First-principles data

PBEsol gives cubic Ir2HfMg (#225) (in the MgTiIr2 lattice) a density of states N(E) averaged over approximately EF ± 0.2 eV of 0.073 states/eV per atom.
LDA gives trigonal Fe7Pd2 (#162) (in the Co2Fe7 lattice) a density of states N(E) averaged over approximately EF ± 0.2 eV of 1.455 states/eV per atom, a spin polarisation of the electronic states near the Fermi level of 2.93 % and a maximum local spin moment of 0.679 Bohr magnetons.
AM05 predicts that tetragonal GaZn2Ti3 (#123) (biaxially strained by +1.5% in the (001) plane) has a density of states N(E) averaged over approximately EF ± 0.2 eV of 0.958 states/eV per atom, an energy relative to the unstrained structure of 2.637 meV atom⁻¹ and an average in-plane normal stress (+ tensile, − compressive) of 1.672 GPa.
HSE06 gives orthorhombic Mo4TaHf (#65) a density of states N(E) averaged over approximately EF ± 0.2 eV of 0.419 states/eV per atom.
r2SCAN predicts that trigonal ordered Ga0.75Al0.25P0.5Sb0.5 (#156) (in the Ga3AlAs2Sb2 lattice) has a density of states N(E) averaged over approximately EF ± 0.2 eV of 0.027 states/eV per atom.
HSE06 predicts that BaCdAu2Zn (F222) has a density of states N(E) averaged over approximately EF ± 0.2 eV of 0.372 states/eV per atom.
r2SCAN predicts that tetragonal Pt2Ti3Si (#123) has a density of states N(E) averaged over approximately EF ± 0.2 eV of 0.846 states/eV per atom.
TM predicts that tetragonal Au6PdMg (#139) has a density of states N(E) averaged over approximately EF ± 0.2 eV of 0.320 states/eV per atom.
HISS predicts that orthorhombic MoGeSi (#22) has a density of states N(E) averaged over approximately EF ± 0.2 eV of 0.118 states/eV per atom.
HSE12s predicts that tetragonal Sn2RuNiLa (#119) has a density of states N(E) averaged over approximately EF ± 0.2 eV of 0.336 states/eV per atom, a shear modulus (VRH average) of 52.24 GPa, a Hill Young's modulus EH of 134.5 GPa, an elastic stiffness coefficient c11 of 163.4 GPa, an elastic stiffness coefficient c12 of 79.25 GPa and an elastic stiffness coefficient c13 of 77.41 GPa.
r2SCAN gives MnNi7 (Fm-3m) (-0.75% biaxial strain in the (001) plane) a density of states N(E) averaged over approximately EF ± 0.2 eV of 0.895 states/eV per atom, a spin polarisation of the electronic states near the Fermi level of -69.22 %, a maximum local spin moment of 3.568 Bohr magnetons, an energy relative to the unstrained structure of 0.952 meV atom⁻¹ and an average in-plane normal stress (+ tensile, − compressive) of -1.998 GPa.
AM05 gives tetragonal Zn2MnBa2As2O2 (#139) (biaxially strained by -1% in the (001) plane) a density of states N(E) averaged over approximately EF ± 0.2 eV of 0.343 states/eV per atom, a spin polarisation of the electronic states near the Fermi level of -76.08 % and a maximum local spin moment of 4.074 Bohr magnetons.
PBEsol+SOC predicts that tetragonal AgPd3Hf2 (#99) has a density of states N(E) averaged over approximately EF ± 0.2 eV of 0.377 states/eV per atom.
LDA gives trigonal ordered Cs0.5Rb1.5KAs (#156) (under uniaxial strain of -2% in the [0001] direction) a density of states N(E) averaged over approximately EF ± 0.2 eV of 0.617 states/eV per atom.
PBEsol+SOC gives orthorhombic YCaC4 (#65) a density of states N(E) averaged over approximately EF ± 0.2 eV of 0.151 states/eV per atom.
BEEF-vdW gives Ta6O (C2/m) (at 10 GPa) a density of states N(E) averaged over approximately EF ± 0.2 eV of 0.516 states/eV per atom.
vdW-DF-C09 predicts that Ta2Ni3Ir (R-3m) (on the lattice of Ta2CoNi3) has a density of states N(E) averaged over approximately EF ± 0.2 eV of 1.047 states/eV per atom.
HISS gives trigonal SnZrS2Te2 (#156) (under uniaxial strain of -0.75% in the [11-20] direction) a density of states N(E) averaged over approximately EF ± 0.2 eV of 0.156 states/eV per atom.
vdW-DF3-opt1 predicts that cubic ZnCuTiMg (#216) has a density of states N(E) averaged over approximately EF ± 0.2 eV of 0.514 states/eV per atom and a mean carrier speed at the Fermi energy of 4.375 10⁵ m/s.
r2SCAN predicts that triclinic AuHfCl6 (#2) has a density of states N(E) averaged over approximately EF ± 0.2 eV of 0.584 states/eV per atom.
LDA (VWN) predicts that tetragonal RhHf2Mg (#99) (pressurized to 6 GPa) has a density of states N(E) averaged over approximately EF ± 0.2 eV of 0.442 states/eV per atom and a mean carrier speed at the Fermi energy of 4.248 10⁵ m/s.
r2SCAN predicts that tetragonal ordered Hf0.5Zr1.5Zn (#99) (in the HfZr3Cu2 lattice) has a density of states N(E) averaged over approximately EF ± 0.2 eV of 0.856 states/eV per atom.
LDA predicts that cubic InCuAgSc (#216) (biaxially strained by -1% in the (001) plane) has a density of states N(E) averaged over approximately EF ± 0.2 eV of 0.392 states/eV per atom and a mean carrier speed at the Fermi energy of 5.913 10⁵ m/s.
SG4 predicts that LiZr3 (P63/mmc) (remark: doubtful: the average over energy may be far from the value at the Fermi level itself, and can even change the other way) has a density of states N(E) averaged over approximately EF ± 0.2 eV of 1.282 states/eV per atom.
SOGGA predicts that VRh2Ga (P4/mmm) has a density of states N(E) averaged over approximately EF ± 0.2 eV of 0.641 states/eV per atom and a mean carrier speed at the Fermi energy of 4.622 10⁵ m/s.
SOGGA11 gives orthorhombic ordered VGe0.5Sn0.5 (#25) a density of states N(E) averaged over approximately EF ± 0.2 eV of 0.885 states/eV per atom.
optB88-vdW predicts that tetragonal FeGa2S4 (iron thiogallate) (#111) (remark: not the ground state) has a density of states N(E) averaged over approximately EF ± 0.2 eV of 0.273 states/eV per atom, a spin polarisation of the electronic states near the Fermi level of -99.97 % and a maximum local spin moment of 3.207 Bohr magnetons.
r2SCAN predicts that tetragonal In2Au2Y (#139) has a density of states N(E) averaged over approximately EF ± 0.2 eV of 0.450 states/eV per atom, an intraband plasma frequency ωp (isotropic average) of 5.776 eV, an intraband plasma energy for polarisation parallel to the basal plane of 6.279 eV, a c-axis unscreened plasma energy of 4.611 eV, a directionally averaged resistivity–mean free path product of 12.97 10⁻¹⁶ Ω m² and a resistivity–mean free path product in the basal plane of 11.12 10⁻¹⁶ Ω m².
vdW-DF3-opt2 gives BaLaZn2Sn2 (P-3m1) a density of states N(E) averaged over approximately EF ± 0.2 eV of 0.486 states/eV per atom.
HSE06 predicts that rhombohedral VZrTiSe6 (#146) (in the TiZrSnSe6 lattice) has a density of states N(E) averaged over approximately EF ± 0.2 eV of 0.351 states/eV per atom, a spin polarisation of the electronic states near the Fermi level of 46.28 % and a maximum local spin moment of 1.816 Bohr magnetons.
r²SCAN+SOC gives monoclinic BiCuAg (#12) a density of states N(E) averaged over approximately EF ± 0.2 eV of 0.394 states/eV per atom.
PBEsol predicts that Mg2YFe2 (I4/mmm) has a density of states N(E) averaged over approximately EF ± 0.2 eV of 0.639 states/eV per atom, a spin polarisation of the electronic states near the Fermi level of -19.67 % and a maximum local spin moment of 1.812 Bohr magnetons.